crystal, space group, system, theory, result, measured
cubic copper monoiodide, "Fm3̄m, no. 225", -, r²SCAN+rVV10, density ρ 6.95 g/cm3; energy relative to competing phases 221 meV per atom; atomization energy per atom 2.77 eV atom⁻¹, "CuI (F-43m): cohesive energy = 2.65 eV per atom; CuI (marshite, γ, sphalerite type, F-43m): density = 5.68 g/cm³"
LiMoF4, Cmmm, -, r²SCAN+U, density ρ 4.14 g/cm3, -
Hg3SnF6, Pbca, no spin, r2SCAN, density ρ 6.82 g/cm3; atomization energy per atom 2.89 eV atom⁻¹, -
CeRh4B4, P42/nmc, -, r2SCAN, density ρ 9.30 g/cm3; energy relative to competing phases 53 meV per atom; atomization energy per atom 6.21 eV atom⁻¹; Fermi-level density of states 0.51 per eV per atom, -
12R-plumbous iodide, -, -, rev-vdW-DF2, density ρ 6.00 g/cm3; energy relative to competing phases -634 meV per atom, PbI2 (P-3m1): density = 6.2 g/cm³ (300 K)
SrZn2Ge2O7, Pmn21, -, r2SCAN, density ρ 4.66 g/cm3; energy relative to competing phases 65 meV per atom; atomization energy per atom 4.71 eV atom⁻¹, -
orthorhombic cesium dibromoiodate(I), "Pbam, no. 55", -, r²SCAN+rVV10, density ρ 4.27 g/cm3; atomization energy per atom 2.39 eV atom⁻¹, CsIBr2 (Pnma): density = 4.25 g/cm³ (298 K)
tetragonal CsMgP, "P4/nmm, no. 129", -, r²SCAN+rVV10, density ρ 3.67 g/cm3; energy relative to competing phases -156 meV per atom; atomization energy per atom 2.86 eV atom⁻¹, -
HgZnCr2O8, Pm, -, r²SCAN+rVV10, density ρ 5.50 g/cm3; energy relative to competing phases 51 meV per atom; atomization energy per atom 4.26 eV atom⁻¹, -
tetragonal NaAgSe, "P4/nmm, no. 129", -, r2SCAN, density ρ 5.36 g/cm3; energy relative to competing phases -20 meV per atom; atomization energy per atom 2.90 eV atom⁻¹, -
TiO(SO4), Cc, -, r2SCAN, density ρ 3.15 g/cm3; energy relative to competing phases 23 meV per atom; atomization energy per atom 5.32 eV atom⁻¹, TiO(SO4) (phase not stated): density = 2.96 g/cm³
hexagonal BaCuP, "P6₃/mmc, no. 194", -, r²SCAN+rVV10, density ρ 5.58 g/cm3; energy relative to competing phases -57 meV per atom; atomization energy per atom 4.20 eV atom⁻¹; Fermi-level density of states 0.12 per eV per atom, -
FeNiGe, P63/mmc, -, r2SCAN, density ρ 8.54 g/cm3; energy relative to competing phases 52 meV per atom; atomization energy per atom 4.53 eV atom⁻¹; Fermi-level density of states 0.47 per eV per atom, -
orthorhombic Cs₂Pb₂O₃, "Cmcm, no. 63", -, r²SCAN+rVV10, density ρ 6.58 g/cm3; energy relative to competing phases 6 meV per atom; atomization energy per atom 3.76 eV atom⁻¹, -
trigonal BaB₂O₃F₂, "P321, no. 150", -, r2SCAN, density ρ 4.71 g/cm3; energy relative to competing phases 55 meV per atom; atomization energy per atom 6.24 eV atom⁻¹, -
tetragonal Cd₂TeI₂, "I4̄m2, no. 119", -, r²SCAN+rVV10, density ρ 5.21 g/cm3; energy relative to competing phases 25 meV per atom; atomization energy per atom 2.22 eV atom⁻¹, -
cubic YThRh₆H₂, "Fm3̄m, no. 225", -, r2SCAN, density ρ 11.34 g/cm3; energy relative to competing phases 19 meV per atom; atomization energy per atom 5.32 eV atom⁻¹; Fermi-level density of states 0.65 per eV per atom, -
hexagonal PdTl, "P6/mmm, no. 191", -, PBEsol, density ρ 12.26 g/cm3; Fermi-level density of states 0.44 per eV per atom, -
tetragonal LiPtH₂, "I4₁/amd, no. 141", -, r2SCAN, density ρ 10.13 g/cm3; energy relative to competing phases 103 meV per atom; atomization energy per atom 3.33 eV atom⁻¹; Fermi-level density of states 0.07 per eV per atom, -
tetragonal RbRuAs, "P4/nmm, no. 129", -, r²SCAN+rVV10, density ρ 4.59 g/cm3; energy relative to competing phases -8 meV per atom; atomization energy per atom 3.95 eV atom⁻¹; Fermi-level density of states 0.58 per eV per atom, -
orthorhombic CuAlSbCl, "Pmm2, no. 25", -, HSE06, density ρ 3.98 g/cm3, -
monoclinic ZnGa₂P₄, "P2₁/c, no. 14", -, r2SCAN, density ρ 3.90 g/cm3; atomization energy per atom 3.37 eV atom⁻¹, -
trigonal BaInBi, "P3m1, no. 156", -, r2SCAN, density ρ 6.70 g/cm3; energy relative to competing phases 47 meV per atom; atomization energy per atom 3.01 eV atom⁻¹, -
orthorhombic Ti₂Be₂Al, "Fdd2, no. 43", -, r2SCAN, density ρ 3.49 g/cm3; energy relative to competing phases 116 meV per atom; atomization energy per atom 4.32 eV atom⁻¹; Fermi-level density of states 0.54 per eV per atom, -
orthorhombic BaMgH₄, "Cmcm, no. 63", -, r²SCAN+rVV10, density ρ 3.45 g/cm3; energy relative to competing phases 6 meV per atom; atomization energy per atom 2.76 eV atom⁻¹, -
RbSb(BF4)F3, P213, -, r2SCAN, density ρ 3.51 g/cm3; energy relative to competing phases 17 meV per atom; atomization energy per atom 4.49 eV atom⁻¹, -
YbH2, P-62m, -, r2SCAN, density ρ 8.91 g/cm3; energy relative to competing phases 8 meV per atom; atomization energy per atom 2.94 eV atom⁻¹, YbH2 (β): density = 8.02 g/cm³ (X-ray)
hexagonal Na₂CdSn, "P6₃/mmc, no. 194", -, r²SCAN+rVV10, density ρ 4.31 g/cm3; energy relative to competing phases -58 meV per atom; atomization energy per atom 2.03 eV atom⁻¹; Fermi-level density of states 0.07 per eV per atom, -
rhombohedral Ra₃Au₂, "R3̄, no. 148", -, r2SCAN, density ρ 8.54 g/cm3; energy relative to competing phases 12 meV per atom; atomization energy per atom 2.83 eV atom⁻¹; Fermi-level density of states 0.66 per eV per atom, -
tetragonal MoReAl₂Ge₂, "P4mm, no. 99", -, r2SCAN, density ρ 9.14 g/cm3; energy relative to competing phases 44 meV per atom; atomization energy per atom 4.91 eV atom⁻¹; Fermi-level density of states 0.30 per eV per atom, -
trigonal Sr₂LaP₂, "P3̄m1, no. 164", -, optB86b-vdW, density ρ 3.57 g/cm3; energy relative to competing phases 74 meV per atom; Fermi-level density of states 0.29 per eV per atom, -
tetragonal KTeSe, "P4₁2₁2, no. 92", -, r²SCAN+rVV10, density ρ 3.53 g/cm3; atomization energy per atom 2.73 eV atom⁻¹, -